DFT results

At the PBEsol level, Cu2SnSTe2 (P3m1) shows a lowest optical phonon at the zone centre (negative if imaginary) of 35.48 cm⁻¹.

According to PBEsol, ordered Ga0.2Al0.8As0.8Sb0.2 (I-4m2) has a lowest optical phonon at the zone centre (negative if imaginary) of 55.89 cm⁻¹.

Experimentally, unstrained Ba2Si3O8 (orthorhombic) has a refractive index of 1.62 (single crystal, at 589 nm, least principal value). At the PBEsol level, Ba2Si3O8 (P21) (+1.5% biaxial strain in (001), no Poisson relaxation) shows a lowest optical phonon at the zone centre (negative if imaginary) of 37.70 cm⁻¹, a mean electronic relative permittivity of 2.835 and a long-wavelength refractive index (mean over directions) of 1.684.

According to HSE06, Ba2In (P-62m) has a lowest optical phonon at the zone centre (negative if imaginary) of 32.03 cm⁻¹.

At the MACE-MPA-0 (machine-learned potential) level, Fe5Co2Ni (F222) shows a lowest optical phonon at the zone centre (negative if imaginary) of 82.97 cm⁻¹.

At the MACE-MPA-0 (machine-learned potential) level, Hg2Cd3Se4Te (Imm2) shows a lowest optical phonon at the zone centre (negative if imaginary) of 20.10 cm⁻¹.

According to PBEsol, ZnHfNbC (P2/m) has a lowest optical phonon at the zone centre (negative if imaginary) of 70.45 cm⁻¹.

According to PBEsol, Ca4Pd3PtZn2 (C2) has a lowest optical phonon at the zone centre (negative if imaginary) of 72.25 cm⁻¹.

At the SevenNet-0 (machine-learned potential) level, CaCu3Si2 (P63/mmc) shows a lowest optical phonon at the zone centre (negative if imaginary) of 33.10 cm⁻¹.

At the PET-MAD-S 1.6 (machine-learned potential) level, La4PSe3 (I4/mmm) shows a lowest optical phonon at the zone centre (negative if imaginary) of 62.93 cm⁻¹.

At the PET-OMat-S (machine-learned potential) level, ZnAg2SiTe3S (P1) shows a lowest optical phonon at the zone centre (negative if imaginary) of 23.59 cm⁻¹.

According to rVV10, WMo2TaSe8 (P3m1) has a lowest optical phonon at the zone centre (negative if imaginary) of 14.51 cm⁻¹.

At the PET-OMat-S (machine-learned potential) level, Sr2CuSb (Fm-3m) shows a lowest optical phonon at the zone centre (negative if imaginary) of 63.06 cm⁻¹.

At the PET-MAD-S 1.6+D3(BJ) (machine-learned potential) level, ordered SnCdSe1.5Te0.5 (C2/m) shows a lowest optical phonon at the zone centre (negative if imaginary) of 29.66 cm⁻¹.

According to MACE-MPA-0 (machine-learned potential), Ti3VRu4 (P4/mmm) has a lowest optical phonon at the zone centre (negative if imaginary) of 83.95 cm⁻¹.

At the EAM (force field) level, TaCo4Al3 (I4/mmm) shows a lowest optical phonon at the zone centre (negative if imaginary) of 61.96 cm⁻¹.

At the SevenNet-l3i5 (machine-learned potential) level, Cu2CdS4 (I41/a) (remark: doubtful: it relaxed to a cell whose proportions differ from the given one's by over 8%) shows a lowest optical phonon at the zone centre (negative if imaginary) of -79.38 cm⁻¹.

According to PBEsol, Ba3Bi2 (R-3c) has a lowest optical phonon at the zone centre (negative if imaginary) of 38.74 cm⁻¹.

At the PET-OMat-S (machine-learned potential) level, ScPdNiGa (P63mc) shows a lowest optical phonon at the zone centre (negative if imaginary) of 74.78 cm⁻¹.

At the MACE-MPA-0 (machine-learned potential) level, VTaMnGe (F-43m) shows a lowest optical phonon at the zone centre (negative if imaginary) of 127.2 cm⁻¹.

According to PET-OMAD-S (machine-learned potential), B6Sb (R-3m) has a lowest optical phonon at the zone centre (negative if imaginary) of 158.9 cm⁻¹.

At the r²SCAN level, In4N2AsSb (Pmm2) shows a lowest optical phonon at the zone centre (negative if imaginary) of 46.12 cm⁻¹.

According to MACE-MPA-0 (machine-learned potential), TiAu2 (P6/mmm) has a lowest optical phonon at the zone centre (negative if imaginary) of 18.33 cm⁻¹.

At the PET-MAD-S 1.6 (machine-learned potential) level, S (P3121) shows a lowest optical phonon at the zone centre (negative if imaginary) of 96.20 cm⁻¹.